First-principles data

[HSE06 on r2SCAN geometries] amorphous Ga-Zn oxide (Ga:Zn = 1:2), O atom (bonded to 1 Ga and 2 Zn at 1.81 to 1.92 Å), defect-free, quenched sample 2 (remark: such values missed their lab check; a learned potential made the glass): ¹⁷O quadrupole coupling C_Q (eQV_zz/h) = 5.35 MHz
[HSE06 on r2SCAN geometries] amorphous indium gallium zinc oxide with an atomic ratio of In:Ga:Zn = 2:1:3, O atom (bonded to 3 In and 1 Zn; 3.59 Å from the defect) at interstitial H (charge -1; as H on metal; nearest metals Ga at 1.6 Å, Ga at 2.0 Å, Zn at 2.6 Å, Zn at 3.1 Å and In at 3.3 Å) (remark: such values missed their lab check; a learned potential made the glass; usually not the lowest form at this charge): ¹⁷O quadrupole coupling C_Q (eQV_zz/h) = 4.38 MHz
[HSE06 on r2SCAN geometries] amorphous indium gallium zinc oxide with an atomic ratio of In:Ga:Zn = 2:2:1, O atom (bonded to 2 In and 1 Ga; 2.78 Å from the defect) at interstitial H (charge -1; as H on metal; nearest metals Ga at 1.6 Å, Ga at 2.4 Å, Zn at 2.5 Å, Zn at 3.0 Å and In at 3.5 Å) (remark: such values missed their lab check; a learned potential made the glass; usually not the lowest form at this charge; includes a lasting rearrangement of the glass): ¹⁷O quadrupole coupling C_Q (eQV_zz/h) = 5.64 MHz
[r2SCAN] amorphous In2O3, O atom (bonded to 4 In; to 5 In without the defect; 2.97 Å from the defect) at an O vacancy (charge +2; the missing O was bonded to 3 In; nearest metals In at 2.1 Å, In at 2.5 Å, In at 3.3 Å, In at 3.4 Å and In at 3.5 Å) (remark: such values missed their lab check; a learned potential made the glass; includes a lasting rearrangement of the glass): ¹⁷O quadrupole coupling C_Q (eQV_zz/h) = 2.17 MHz, asymmetry η_Q of the quadrupole coupling tensor = 0.66
[r2SCAN] amorphous InGaZnO4, O atom (bonded to 1 Ga and 2 Zn at 1.83 to 2.02 Å), defect-free, quenched sample 8 (remark: such values missed their lab check; a learned potential made the glass): ¹⁷O quadrupole coupling C_Q (eQV_zz/h) = 5.23 MHz, asymmetry η_Q of the quadrupole coupling tensor = 0.47
[LAK on r2SCAN geometries] amorphous indium gallium zinc oxide with an atomic ratio of In:Ga:Zn = 5:1:3, O atom (bonded to 1 In and 2 Ga; 3.06 Å from the defect) at an O vacancy (charge +2; the missing O was bonded to 2 In, 1 Ga and 1 Zn; nearest metals In at 2.3 Å, In at 2.3 Å, Zn at 2.5 Å, Ga at 2.9 Å and In at 3.3 Å) (remark: such values missed their lab check; a learned potential made the glass; the structure isn't a minimum in HSE06; includes a lasting rearrangement of the glass): ¹⁷O quadrupole coupling C_Q (eQV_zz/h) = 4.82 MHz
[r2SCAN with semicore states] amorphous indium gallium zinc oxide with an atomic ratio of In:Ga:Zn = 1:4:1, O atom (bonded to 3 Ga at 1.83 to 1.97 Å), defect-free, quenched sample 2 (remark: such values missed their lab check; a learned potential made the glass): ¹⁷O quadrupole coupling C_Q (eQV_zz/h) = -4.75 MHz
[HSE06 on r2SCAN geometries] amorphous In-Ga-Zn oxide (In:Ga:Zn = 1:3:6), O atom (bonded to 1 Ga and 3 Zn; 3.67 Å from the defect) at an O vacancy (charge 0; the missing O was bonded to 1 Ga and 3 Zn; nearest metals Zn at 2.1 Å, Zn at 2.1 Å, Zn at 2.5 Å, Ga at 2.6 Å and Ga at 3.1 Å) (remark: such values missed their lab check; a learned potential made the glass): ¹⁷O quadrupole coupling C_Q (eQV_zz/h) = 2.94 MHz
[HSE06 on r2SCAN geometries] amorphous In-Ga-Zn oxide (In:Ga:Zn = 2:1:1), O atom (bonded to 2 Ga and 1 Zn at 1.89 to 1.93 Å), defect-free, quenched sample 6 (remark: such values missed their lab check; a learned potential made the glass): ¹⁷O quadrupole coupling C_Q (eQV_zz/h) = 5.04 MHz
[r2SCAN] amorphous indium gallium zinc oxide with an atomic ratio of In:Ga:Zn = 5:1:6, O atom (bonded to 1 In, 1 Ga and 1 Zn; to 2 In, 1 Ga and 1 Zn without the defect; 2.62 Å from the defect) at an O vacancy holding two H (charge 0; as two H on metals; the missing O was bonded to 2 In and 1 Ga; nearest metals Ga at 1.8 Å, In at 2.1 Å, Zn at 3.0 Å, In at 3.2 Å and Zn at 3.4 Å) (remark: such values missed their lab check; a learned potential made the glass; includes a lasting rearrangement of the glass): ¹⁷O quadrupole coupling C_Q (eQV_zz/h) = 6.08 MHz, asymmetry η_Q of the quadrupole coupling tensor = 0.39
[HSE06 on r2SCAN geometries] Ga2O3 in the amorphous phase, O atom (bonded to 3 Ga; 3.40 Å from the defect) at interstitial H (charge +1; as a hydroxyl; nearest metals Ga at 2.3 Å, Ga at 2.4 Å, Ga at 2.5 Å, Ga at 2.7 Å and Ga at 3.1 Å) (remark: such values missed their lab check; a learned potential made the glass): ¹⁷O quadrupole coupling C_Q (eQV_zz/h) = 7.20 MHz
[r2SCAN with semicore states] amorphous In-Zn oxide (In:Zn = 5:1), O atom (bonded to 3 In at 2.02 to 2.18 Å), defect-free, quenched sample 1 (remark: such values missed their lab check; a learned potential made the glass): ¹⁷O quadrupole coupling C_Q (eQV_zz/h) = 4.68 MHz
[HSE06 on r2SCAN geometries] amorphous In-Ga-Zn oxide (In:Ga:Zn = 3:1:1), O atom (bonded to 3 In; 3.84 Å from the defect) at an O vacancy (charge 0; the missing O was bonded to 4 In; nearest metals In at 1.9 Å, In at 2.0 Å, In at 2.6 Å, In at 2.6 Å and In at 3.6 Å) (remark: such values missed their lab check; a learned potential made the glass): ¹⁷O quadrupole coupling C_Q (eQV_zz/h) = -4.40 MHz
[LAK on r2SCAN geometries] amorphous In-Ga-Zn oxide (In:Ga:Zn = 4:2:3), O atom (bonded to 2 In and 2 Ga at 1.94 to 2.25 Å), defect-free, quenched sample 2 (remark: such values missed their lab check; a learned potential made the glass): ¹⁷O quadrupole coupling C_Q (eQV_zz/h) = 3.48 MHz
[LAK on r2SCAN geometries] amorphous indium gallium zinc oxide with an atomic ratio of In:Ga:Zn = 1:2:1, O atom (bonded to 1 In and 2 Ga at 1.86 to 2.22 Å), defect-free, quenched sample 2 (remark: such values missed their lab check; a learned potential made the glass): ¹⁷O quadrupole coupling C_Q (eQV_zz/h) = 4.63 MHz
[r2SCAN] indium gallium oxide (amorphous, 1 In per 1 Ga), O atom (bonded to 1 In and 2 Ga; 3.56 Å from the defect) at an O vacancy (charge 0; the missing O was bonded to 4 In; nearest metals In at 1.7 Å, In at 2.1 Å, In at 2.5 Å, In at 2.6 Å and Ga at 3.8 Å) (remark: such values missed their lab check; a learned potential made the glass; includes a lasting rearrangement of the glass): ¹⁷O quadrupole coupling C_Q (eQV_zz/h) = 3.95 MHz, asymmetry η_Q of the quadrupole coupling tensor = 0.36
[HSE06 on r2SCAN geometries] gallium zinc oxide (amorphous, 2 Ga per 1 Zn), O atom (neighbours Ga at 1.83 Å (which has 5 O), Zn at 1.83 Å (4 O), Ga at 1.85 Å (4 O); 2.98 Å from the defect) at an O vacancy holding one H (charge +1; as H on metal; the missing O was bonded to 3 Ga; nearest metals Ga at 1.9 Å, Ga at 2.4 Å, Ga at 2.6 Å, Ga at 3.0 Å and Zn at 3.3 Å) (remark: such values missed their lab check; a learned potential made the glass; includes a lasting rearrangement of the glass): ¹⁷O quadrupole coupling C_Q (eQV_zz/h) = 6.65 MHz, asymmetry η_Q of the quadrupole coupling tensor = 0.06
[r2SCAN] indium gallium oxide (amorphous, 2 In per 1 Ga), O atom (bonded to 3 In and 1 Ga; 3.59 Å from the defect) at interstitial H (charge +1; as a hydroxyl; nearest metals Ga at 2.5 Å, Ga at 2.6 Å, In at 2.7 Å, In at 2.8 Å and In at 2.9 Å) (remark: such values missed their lab check; a learned potential made the glass): ¹⁷O quadrupole coupling C_Q (eQV_zz/h) = 1.77 MHz, asymmetry η_Q of the quadrupole coupling tensor = 0.19
[LAK on r2SCAN geometries] amorphous In-Ga-Zn oxide (In:Ga:Zn = 1:1:4), O atom (bonded to 2 Ga and 1 Zn; 3.16 Å from the defect) at interstitial H (charge -1; as H on metal; nearest metals Ga at 1.6 Å, Zn at 2.6 Å, Zn at 2.9 Å, Zn at 3.0 Å and Zn at 3.0 Å) (remark: such values missed their lab check; a learned potential made the glass; usually not the lowest form at this charge): ¹⁷O quadrupole coupling C_Q (eQV_zz/h) = 5.22 MHz
[LAK on r2SCAN geometries] amorphous indium gallium zinc oxide with an atomic ratio of In:Ga:Zn = 3:1:2, O atom (neighbours Ga at 1.87 Å (which has 4 O), Zn at 2.19 Å (4 O), In at 2.31 Å (5 O), In at 2.35 Å (5 O); 2.79 Å from the defect) at an O vacancy (charge +2; the missing O was bonded to 3 In and 1 Zn; nearest metals In at 2.4 Å, In at 2.4 Å, In at 2.4 Å, Zn at 2.9 Å and In at 3.2 Å) (remark: such values missed their lab check; a learned potential made the glass; the sign means little, as η is near 1): ¹⁷O quadrupole coupling C_Q (eQV_zz/h) = 3.73 MHz, asymmetry η_Q of the quadrupole coupling tensor = 0.99
[LAK on r2SCAN geometries] indium zinc oxide (amorphous, 1 In per 1 Zn), O atom (of a hydroxyl; neighbours Zn at 2.02 Å (which has 4 O), In at 2.19 Å (6 O); H at 0.993 Å; 0.99 Å from the defect) at interstitial H (charge -1; as a hydroxyl; nearest metals Zn at 2.5 Å, Zn at 2.5 Å, Zn at 2.6 Å, In at 2.6 Å and In at 2.6 Å) (remark: such values missed their lab check; a learned potential made the glass; metals trap two of the electrons, and in HSE06 such forms are almost never as stable as charge +1): ¹⁷O quadrupole coupling C_Q (eQV_zz/h) = -5.89 MHz, asymmetry η_Q of the quadrupole coupling tensor = 0.47
[HSE06 on r2SCAN geometries] amorphous Ga-Zn oxide (Ga:Zn = 1:5), O atom (bonded to 4 Zn; 3.17 Å from the defect) at interstitial H (charge -1; as a hydroxyl; nearest metals Zn at 2.4 Å, Zn at 2.4 Å, Zn at 2.6 Å, Zn at 2.6 Å and Zn at 3.3 Å) (remark: such values missed their lab check; a learned potential made the glass; it may ionize in a larger cell; metals trap two of the electrons, and in HSE06 such forms are almost never as stable as charge +1; includes a lasting rearrangement of the glass): ¹⁷O quadrupole coupling C_Q (eQV_zz/h) = 2.92 MHz
[LAK on r2SCAN geometries] amorphous indium gallium zinc oxide with an atomic ratio of In:Ga:Zn = 4:1:1, O atom (bonded to 3 In and 1 Zn; 3.55 Å from the defect) at interstitial H (charge -1; as a hydroxyl; nearest metals In at 2.6 Å, In at 2.6 Å, Zn at 2.7 Å, In at 2.8 Å and In at 2.8 Å) (remark: such values missed their lab check; a learned potential made the glass; metals trap two of the electrons, and in HSE06 such forms are almost never as stable as charge +1): ¹⁷O quadrupole coupling C_Q (eQV_zz/h) = -2.69 MHz
[r2SCAN] amorphous indium gallium zinc oxide with an atomic ratio of In:Ga:Zn = 1:1:2, O atom (bonded to 3 In; 3.87 Å from the defect) at interstitial H (charge +1; as a hydroxyl; nearest metals Ga at 2.3 Å, Zn at 2.4 Å, Ga at 2.7 Å, Zn at 2.9 Å and Ga at 3.6 Å) (remark: such values missed their lab check; a learned potential made the glass): ¹⁷O quadrupole coupling C_Q (eQV_zz/h) = 5.15 MHz, asymmetry η_Q of the quadrupole coupling tensor = 0.57
[HSE06 on r2SCAN geometries] amorphous indium gallium zinc oxide with an atomic ratio of In:Ga:Zn = 10:1:1, O atom (bonded to 3 In and 1 Zn; 3.50 Å from the defect) at interstitial H (charge -1; as a hydroxyl; nearest metals In at 2.6 Å, In at 2.6 Å, In at 2.6 Å, In at 2.7 Å and In at 3.4 Å) (remark: such values missed their lab check; a learned potential made the glass; it may ionize in a larger cell; metals trap two of the electrons, and in HSE06 such forms are almost never as stable as charge +1): ¹⁷O quadrupole coupling C_Q (eQV_zz/h) = 2.01 MHz
[LAK on r2SCAN geometries] amorphous indium gallium zinc oxide with an atomic ratio of In:Ga:Zn = 1:3:2, O atom (bonded to 1 In and 2 Ga; 2.69 Å from the defect) at interstitial H (charge -1; as a hydroxyl; nearest metals Zn at 2.5 Å, In at 2.7 Å, Ga at 2.8 Å, In at 2.8 Å and In at 3.0 Å) (remark: such values missed their lab check; a learned potential made the glass; metals trap two of the electrons, and in HSE06 such forms are almost never as stable as charge +1; includes a lasting rearrangement of the glass): ¹⁷O quadrupole coupling C_Q (eQV_zz/h) = 3.86 MHz
[r2SCAN] amorphous indium gallium zinc oxide with an atomic ratio of In:Ga:Zn = 2:1:2, O atom (bonded to 3 In; 3.22 Å from the defect) at interstitial H (charge +1; as a hydroxyl; nearest metals Ga at 2.3 Å, Ga at 2.3 Å, Zn at 2.7 Å, In at 2.8 Å and Zn at 3.0 Å) (remark: such values missed their lab check; a learned potential made the glass; the sign means little, as η is near 1): ¹⁷O quadrupole coupling C_Q (eQV_zz/h) = 4.05 MHz, asymmetry η_Q of the quadrupole coupling tensor = 0.93
[LAK on r2SCAN geometries] indium gallium oxide (amorphous, 3 In per 1 Ga), O atom (bonded to 3 In and 1 Ga; 2.79 Å from the defect) at an O vacancy holding one H (charge +1; as H on metal; the missing O was bonded to 4 In; nearest metals In at 2.1 Å, In at 2.2 Å, In at 2.3 Å, In at 3.0 Å and Ga at 3.3 Å) (remark: such values missed their lab check; a learned potential made the glass): ¹⁷O quadrupole coupling C_Q (eQV_zz/h) = 2.83 MHz